Computed values

rutile TiO<sub>2</sub> with 2 Ti replaced by Y and 1 by Mo in a supercell of 8 formula units, stress-free Imm2 phase, lowest-energy configuration sampled / PBEsol (remark: not checked against measurements) / theoretical E<sub>gap</sub> 2.4 eV